{"compound": "substitutional F at the O site in amorphous InGaZnO4", "system": "at an O site originally bonded to Ga at 1.91 Å, In at 2.14 Å, In at 2.26 Å, In at 2.33 Å", "method": "DD-PBE0", "remark": "a learned potential made the glass; not checked against measurements; one site in one model", "(+/-) transition level below the conduction band [eV]": -0.75}